Computed values

Within HSE, ordered Rb0.5K0.5CaP (P4mm, #99) is found to have a calculated lowest direct band-gap energy E_dir of 2.558 eV and a direction-averaged hole mass mh (harmonic mean) of 1.119 m₀.